Computed values

ZrS2 (space group R-3m, #166), -1% biaxial strain in the (0001) plane by r²SCAN+D3(BJ) -> wavenumber of the lowest-lying optical phonon at the Brillouin zone centre (negative if imaginary) 20.80 cm-1